Calculated properties

Q: What does DFT-PBE give for TlPb2CmTe4 in I4/mmm (compare: mixture)?
A: The electronic band gap at the PBE level is 0.47 eV.